- 8-formula-unit anatase TiO2 cell containing 1 Nd_Ti and 1 F_O, lowest-energy config. found, stress = 0, SG Cm: r2SCAN+rVV10 (remark: not checked against measurements; its symmetry isn't settled) avg. bond distance for Ti 1.938 Å, minimum Ti bond distance d_min 1.835 Å, effective number of nearest neighbors around Ti 5.8, maximum Ti displacement from the ideal position 0.32 Å, avg. bond distance for Nd 2.316 Å, minimum Nd bond distance d_min 2.220 Å
- monoclinic (P21/c) ZrO2 with La on 6.25% of the cation sites, Gd on 6.25% of the cation sites and compensating vacancies on 3.12% of the O sites, stress-free, one quasi-random Zr28La2Gd2O62 cell: r2SCAN+rVV10 (remark: not checked against measurements) average high-frequency dielectric constant ε_∞ 4.78
- O vacancy in amorphous Ga–Zn–O with a cation ratio Ga:Zn of 1:5, 150-atom supercell, sample 2, E_F at the CBM, referenced to ½O2: HSE06 (relaxed in HSE06) (remark: a learned potential made the glass; not checked against measurements) min. E_f over sites (charge state +2) 2.75 eV
- Ga DB (As_2O back-bonded) near Al2O3/In0.5Ga0.5As(001) with cation termination, 0.5 Å into the In0.5Ga0.5As from interface 1, the upper cation-terminated (001) face of In0.5Ga0.5As against Al2O3, total charge 0, reaction: Ga• + H2 → Ga-H + H: RPBE + transition-state theory with a kT/h prefactor (remark: one path at one site in one model; the released atom ends up bonded, not free; not checked against measurements) log10 of the ZPE-corrected forward rate constant in s⁻¹ at 125 °C 2.1, log10 of the ZPE-corrected forward rate constant in s⁻¹ at 400 °C 6.8
- gas-phase ligand-exchange reaction TaF5 + Al(CH3)2Cl → TaClF4 + Al(CH3)2F: ωB97X-D3(BJ) length of the newly formed Ta–Cl bond in the first product 2.27 Å, Mayer bond order of the first product's new tantalum–chlorine bond 1.19, first product's Hirshfeld charge on tantalum 0.93 e, Al–F internuclear separation for the new bond in the second-listed product 1.67 Å, Mayer bond order of the new Al-F bond in the second product 1.06, Hirshfeld charge on Al in the second product 0.65 e
- regular Si-Si bond near the Si4O5N2/Si(001) interface, 0.1 Å into the amorphous Si4O5N2 from interface 2, total charge 0, reaction: Si-Si + H2 → Si-H + H-Si: r2SCAN+rVV10 (remark: one path at one site in one model; more than one step, with one saddle converged; not checked against measurements) E_TS − E(site⁰) − E(H2, gas) 2.20 eV
- amorphous oxide of Ga and Zn in the atomic ratio 1:2, Zn atom (bonded to 5 O; to 4 O without the defect; 2.55 Å from the defect) at interstitial H (charge +1; as a hydroxyl; nearest metals Zn at 2.5 Å, Zn at 2.5 Å, Zn at 2.7 Å, Zn at 2.9 Å and Zn at 3.2 Å): DFT-r2SCAN (remark: such values missed their lab check; a learned potential made the glass; includes a lasting rearrangement of the glass) QCC C_Q for Zn-67 -18.5 MHz, EFG asymmetry parameter η 0.33
- MgPdY (space group P-62m, No. 189), structure optimized with r2SCAN: DFT-HSE06 ρ₀λ product along a (constant mean free path approximation) 25.5 ×10⁻¹⁶ Ω m², ρ₀λ product along c (constant mean free path approximation) 10.1 ×10⁻¹⁶ Ω m², ρλ product (constant mean free path, from the direction-averaged conductivity) 17.0 ×10⁻¹⁶ Ω m²
- gaseous AuCl(N2), name: chloro(dinitrogen)gold: CCSD(T)//ωB97X-D3(BJ) (remark: not checked against measurements) vertical ionization potential 10.16 eV, AIE 10.15 eV, electron affinity at the fixed neutral geometry -0.02 eV, adiabatic electron affinity (optimised anion fragmented but still loosely held together) 1.04 eV, E(neutral) − E(anion) at the optimised anion geometry (weakly bound fragments) 2.44 eV
- Co(OH)⁺ + OH + 2e⁻ channel in electron ionization of gas-phase Co(OH)2: CCSD(T)//ωB97X-D3(BJ) (remark: not checked against measurements) thermochemical threshold at 0 K 12.45 eV
- MoHCp adsorbed on Mo(321): rev-vdW-DF2 shortest bond from adsorbate Mo to surface Mo 2.48 Å, minimum adsorbate–surface C–Mo distance 2.25 Å, minimum adsorbate–surface H–Mo distance 1.88 Å, longest molybdenum-carbon bond length in the adsorbate 2.54 Å, longest C–C bond in the adsorbed species 1.54 Å, Mo–H bond distance in the adsorbate 1.92 Å
- monoclinic HfO2 (space group P21/c), W on Hf's site, in its lowest form at each charge: DFT-HSE06 (remark: not checked against measurements) ε(+/2+) − E_v 2.80 eV, dε(+2/+1)/dP, referenced to the VBM 1 meV/GPa, d[E_C − ε(+2/+1)]/dP -1 meV/GPa
- CsCl-type ScAl(110) capped with a thin melt-quenched TiN layer, overlayer of 44 atoms/nm², configurational average (n = 2), 128 Å² surface supercell: DFT-r2SCAN (remark: not checked against measurements; a learned potential made the layer; the bare face reconstructs in this cell; so thin a layer can crystallize, which makes the result depend on the cell) k∥-conserving fraction of electron reflection 0.57, fraction of electrons undergoing interband reflection 0.25
- the reaction CH2C(CH2)CH2O* + O* → CH2C(CH2)CHO* + OH* on Ru(10-11): r2SCAN+rVV10//rev-vdW-DF2 (remark: not checked against measurements) reaction energy with each species adsorbed separately -0.02 eV
- α-Al2O3, Sn at the Al position (Sn_Al), charge 0, spin 1/2, about C3 symmetry, nucleus: Al with 6 O at 1.85 to 2.01 Å, 4.94 Å from the atom with the most spin, mean of 3 alike: DD-PBE0 on HSE06 geometries (remark: this charge is never the stable one; the isotropic part lacks core polarization) a_iso(²⁷Al) 3.46 MHz, b(²⁷Al) = (A_∥ − A_iso)/2 0.23 MHz
- amorphous InGaZnO4 surface with an OH density of 6.9 nm⁻², reaction O-H* + HfCl4 → O-HfCl3* + HCl, lateral cell area 1.16 nm², under 10 Pa of gas: transition-state theory on optB88-vdW//r2SCAN+rVV10 (remark: r2SCAN+rVV10 missed its lab check on sticking probabilities; includes a rearrangement of the surface; one patch of a glass that a learned potential made; the adsorbed molecule has a nearly broken bond; the slab has a lower form) log10 of the net rate per site in s⁻¹ at 150 °C, ignoring competing reactions -3.2, log10 of the net rate per site in s⁻¹ at 250 °C, ignoring competing reactions 0.0, log10 of the net rate per site in s⁻¹ at 350 °C, ignoring competing reactions 2.1, log10 of the net rate per site in s⁻¹ at 450 °C, ignoring competing reactions 3.5
- the gas-phase dissociative ionization e⁻ + TaFCl3 → TaFCl2⁺ + Cl + 2 e⁻: ωB97M-V//ωB97X-D3(BJ) (remark: not checked against measurements) thermochemical threshold at 0 K 12.07 eV
- CdO3Sn (space group Pnma, No. 62): DFT-PBEsol (remark: a very soft mode makes the permittivity uncertain along one axis; the gap is narrow, which makes responses unsure) total (electronic + ionic) dielectric constant (at 0 K) 46.9
- bare Cu(111), ordered monolayer of the thiol C6H6S (R-SH → RS* + ½ H2, R = phenyl), 5.21 molecules per nm², 2 per cell: rev-vdW-DF2 (remark: this kind of calculation missed its lab check; without the metal adatoms that real thiolates bind; such changes were mostly too negative) coating-induced work function change -1.58 eV
- wurtzite AlN (space group P63mc), interstitial Mn, charge +1, no free-carrier scattering, 1e20 defects/cm³, averaged over directions: r2SCAN + T-matrix and Boltzmann transport (remark: this method missed its lab check on dopants that give free carriers; the defect's scattering is probably a little low) relative decrease in lattice thermal conductivity κ_L at 300 K 47 %, defect-induced thermal resistivity at 300 K 2.6 m K/kW
- GaN, defect pair of a vacant N site and interstitial H (Va_N–H_i), charge +1, spin 1/2, about Cs symmetry, nucleus: Ga with 4 N at 1.94 to 1.95 Å, 3.12 Å from the atom with the most spin, mean of 2 alike: r2SCAN on HSE06 geometries (remark: this charge is never the stable one; the isotropic part lacks core polarization; in a test radical the isotropic part was over 25% off the all-electron value) A_iso(⁶⁹Ga) 55.1 MHz, axial hyperfine coupling constant b of ⁶⁹Ga (with A∥ = a + 2b) 2.97 MHz
- Pt in place of one Mo atom 2.4 Å below the Si-terminated Mo3Si(110) surface: rev-vdW-DF2 (remark: this method missed its lab check on pure metals) substitutional energy of Pt at the Mo site (μ_Pt and μ_Mo from the pure solids) 0.66 eV, segregation energy E_seg with respect to the same type of site at a depth of 4.1 Å (negative if this site is favoured) -0.43 eV
- a-GeS2, reaction Ge-S + HF → Ge-F + H-S of one molecule with one Ge-S bond, attack at the Ge of one GeS4 unit, 2.27 Å bond taken as typical, leaving S shared by 2 Ge with a bridging angle of 82°: r2SCAN+rVV10 (remark: barely checked against measurements; a learned potential made the glass; probably about 0.2 eV too low, to judge by coupled cluster on molecules) TS energy (relative to the isolated molecule and bare glass) 0.94 eV, activation barrier ΔE‡ referenced to the molecule's most stable precursor state at the bond 1.25 eV
- (110) ZnF2 surface, reaction ZnBr2* → Zn vacancy + ZnBr2(g) at a top Zn atom (originally bonded to 5 F), surface area of 1.65 nm² per cell: rev-vdW-DF2//r2SCAN+rVV10 (remark: not checked against measurements) energy to desorb the etch product 2.31 eV
- S at the coincidence interface of Rh(111) with O-terminated α-quartz SiO2(0001), one solute atom per 0.81 nm², matched at 13:4 surface cells, rotated by 13.9°, SiO2 strained by -1.5% and -1.5%: RPBE (remark: not checked against measurements; an idealized interface, with no sites tried inside the SiO2) ΔE_seg for the most stable segregation site, bulk Rh substitutional reference (negative = attractive) -1.91 eV
- gas-phase reaction TiF4 + H2 → TiHF3 + HF: r2SCAN-D4//PBE0-D3(BJ) (remark: not checked against measurements; the saddle lies below the separated products) Δ‡H (one step, 298 K, from separated reactants) 173.0 kJ/mol
- otherwise H-terminated Si(001)-2×1, band of the rock of SiH3 bonded to Si (2 modes per cell) at the reacting site after the step Si2H6(g) → Si2H5* + H* (at the two atoms of one dimer (bare Si and bare Si)), in-plane cell area of 2.4 nm²: rev-vdW-DF2 (remark: not checked against measurements; the product may have lower forms) surface-normal component of the infrared intensity per cell 9.8 km/mol
- gas-phase addition pathway from MoOF4 + HCl to Mo(OH)ClF4: transition-state theory with Eckart tunneling on r2SCAN-D4//ωB97X-D3(BJ) (remark: not checked against measurements; may be far slower at low pressure) log10 of the high-pressure-limit rate constant (cm³ molecule⁻¹ s⁻¹) at 100 °C -24.4, log10 of the high-pressure-limit rate constant (cm³ molecule⁻¹ s⁻¹) at 200 °C -22.1, log10 of the high-pressure-limit rate constant (cm³ molecule⁻¹ s⁻¹) at 300 °C -20.5, log10 of the high-pressure-limit rate constant (cm³ molecule⁻¹ s⁻¹) at 400 °C -19.3
- tetragonal P42/nmc Hf0.25Zr0.75O2 with Y substituting 12.5% of the cation sites and charge-compensating vacancies on 3.12% of the O sites, zero external stress, random alloy modelled by one Zr21Hf7Y4O62 SQS: r2SCAN+rVV10 (remark: the tetragonal cell is distorted, and is tetragonal only on average) effective coordination number around O 3.5, mean bond length of oxygen atoms 2.167 Å
- ionization of [Sn(OH)2(H2O)] in water to its conjugate base [Sn(OH)3]⁻ and H⁺: DLPNO-CCSD(T)/CBS//B3LYP-D4 plus ωB97M-V/SMD solvation with no outer waters and a literature proton hydration energy (remark: the same calculation in ωB97M-V/SMD missed its lab check; the method's mean absolute error on like measurements is 4.4 log units) acid ionization constant (pK_a) at 25 °C 8.5
- polar orthorhombic ZrO2 (space group 29) with a cation-site Ge fraction of 6.25%, (111)-oriented film at +1% epitaxial strain, biaxial, one Zr30Ge2O64 special quasirandom structure, uniform switching through the Pbcm phase, oxygen ions passing through the cation planes: DFT (LDA) (remark: not checked against measurements) transition-state energy for polarization switching, relative to the initial polar state 159.1 meV per formula unit, energy difference between the reversed and initial states at fixed dopant positions 5.9 meV per formula unit, P_sp (half the switching charge along c) 76.9 μC/cm2
- a-WO3 surface (4.1 OH nm⁻²) representing the native oxide of tungsten, reaction O-H* + Ru(PhEt)(Et-chd) → O-Ru(Et-chd)(PhEt·H)* (Ru(PhEt)(Et-chd) = (1-ethyl-1,4-cyclohexadiene)(ethylbenzene)ruthenium), A = 1.46 nm² per cell: HSE06-D3(BJ)//r2SCAN+rVV10 (remark: r2SCAN+rVV10 missed its lab check on barriers; a lower path may exist; an electron probably moves on adsorption; crowded by its periodic images; its electronic state is in doubt; may be too low, as electrons probably enter the slab's coarsely sampled conduction band; one patch of a glass that a learned potential made; the adsorbed molecule is an ion) activation energy from the adsorbed state 0.58 eV